DFT results

Crystal & Symmetry & Case & lab value & Functional & Remark & Theoretical band gap E_g [eV] \\
\hline
Ba2WO3F4 & #9 & - & - & DD-RSH-CAM with spin-orbit coupling & - & 7.31 \\
BaZrTeO6 & #163 & - & - & DD-RSH-CAM with spin-orbit coupling & - & 6.63 \\
K3Cu3P2 & #166 & - & - & HSE & - & 2.09 \\
Na2In2SiS6 & #9 & - & band gap 3.27 eV (monoclinic) & r²SCAN & - & 2.85 \\
FeSb2Se4 & #12 & - & - & r2SCAN+rVV10 & - & 0.53 \\
BiIn3Te3 & Cm & - & - & HSE & - & 0.29 \\
CaCu3V4O12 & Im-3 & - & - & r²SCAN & - & 0.00 \\
TaTe3 & Cmcm & - & - & HSE & - & 0.00 \\
LaAuI & #164 & - & - & r2SCAN+rVV10 & - & 0.00 \\
SrZnAsF & #129 & - & - & HSE & - & 1.49 \\
Sc8Ni2Ru & C2/m & - & - & HSE & - & 0.00 \\
PdIn31Te16Se32 & #1 & - & - & HSE & - & 1.02 \\
MgGa2Te4 & #82 & - & - & DD-r2SCANH with spin-orbit coupling & - & 2.21 \\
BiCuMo2O8 & #12 & - & - & r2SCAN+rVV10 & - & 0.98 \\
NaInSi2O6 & C2/c & - & - & DD-RSH-CAM with spin-orbit coupling & - & 7.90 \\
Cu2CdSnSe3S & #8 & - & - & HSE & - & 0.74 \\
dehydroxylated pyrophyllite (Al2Si4O11) & - & - & - & r2SCAN+rVV10 & - & 4.84 \\
Na4OI2 & #139 & - & - & HSE & - & 3.67 \\
RbTbSe4 & P4/nbm & - & - & r²SCAN & 4f levels left out & 0.79 \\
Ba2GeN & #14 & - & - & HSE & - & 0.41 \\
CaGa2S4 & #66 & - & CaGa2S4 (orthorhombic, Fddd): band gap 4.2 eV & HSE & - & 3.75 \\
Ti3InO & Cmcm & no spin & - & r²SCAN & - & 0.00 \\
La16ReO16Se3S8 & #8 & - & - & HSE & - & 1.79 \\
Zn16TcSi15O48 & P1 & - & - & PBE0 & - & 3.87 \\
Ca7Mg24NiO32 & #69 & - & - & r2SCAN0 & - & 7.08 \\
Na6Ca3U2O12 & #5 & - & - & HSE & - & 3.77 \\
BaBi4O9 & #36 & - & - & HSE & - & 0.00 \\
MoSi31 & #8 & - & - & r²SCAN & - & 0.80 \\
ScPdAg2 & #139 & - & - & r²SCAN & - & 0.00 \\
MnP-type PdSn & - & - & band gap 0 eV (B31, a metal, no gap) & r²SCAN & - & 0.00 \\
SrPr2O4 & #62 & - & - & r²SCAN & 4f levels left out & 3.67 \\
zinc blende AlSb & - & - & band gap 1.6 eV (zincblende, 0 K) & HSE & - & 1.78 \\